First-principles data

[r2SCAN] hexagonal ordered Sn0.25Ge0.75 [P63mc], +3% uniaxial strain along [0001], other dimensions held: average nearest-neighbour interatomic distance = 2.536 angstrom, minimum first-shell distance around Ge = 2.495 angstrom, longest Ge–neighbour distance in the first coordination sphere = 2.729 angstrom
[PBE] rhombohedral SnPb4S4Se [R3m], -2.4% biaxial strain in the (11-20) plane, other dimensions held: average nearest-neighbour interatomic distance = 2.921 angstrom, minimum first-shell distance around Se = 3.014 angstrom, longest Se–neighbour distance in the first coordination sphere = 3.046 angstrom
[rVV10] trigonal ordered W0.5Mo0.5S0.5Te1.5 [P3m1], +2.4% shear strain between [11-20] and [0001]: average nearest-neighbour interatomic distance = 2.662 angstrom, minimum first-shell distance around Te = 2.742 angstrom, longest Te–neighbour distance in the first coordination sphere = 2.770 angstrom
[PBE] Ge2Sc2S5, isolated sheet: average nearest-neighbour interatomic distance = 2.609 angstrom, thickness excluding van der Waals radii = 12.18 angstrom, a-axis length = 3.788 angstrom, avg. NN distance at the Sc site (6 neighbors) = 2.632 angstrom
[PBEsol] Ti3S5Se, sheet, on the lattice of Hf3S5Se: average nearest-neighbour interatomic distance = 2.432 angstrom, thickness excluding van der Waals radii = 2.785 angstrom, avg. NN distance at the Ti site (6 neighbors) = 2.479 angstrom
[PBE] orthorhombic ordered GaAs0.2Sb0.8 [Imm2], +1.5% uniaxial strain along [100], other dimensions held: average nearest-neighbour interatomic distance = 2.628 angstrom, minimum first-shell distance around Sb = 2.686 angstrom, longest Sb–neighbour distance in the first coordination sphere = 2.704 angstrom
[rVV10] monoclinic PtNbS2Se2 [C2/m], on the lattice of VPtS2Se2: average nearest-neighbour interatomic distance = 2.506 angstrom, avg. NN distance at the Nb site (6 neighbors) = 2.563 angstrom
[PBE] ordered Ge0.5Sn0.5Cl2, isolated sheet: average nearest-neighbour interatomic distance = 2.739 angstrom, thickness excluding van der Waals radii = 3.038 angstrom, a-axis length = 4.075 angstrom, unit-cell parameter b = 7.124 angstrom, avg. NN distance at the Ge site (6 neighbors) = 2.720 angstrom